DFT results

Formula	Symmetry	Case	Theory	net magnetic moment μ [μB per atom]
Sc₃Co₂Zn	P4/mmm, tetragonal	magnetic moments reversed on every other (110) plane	HSE06	0.00
UCuGa	P-62m, hexagonal	-	r2SCAN	0.95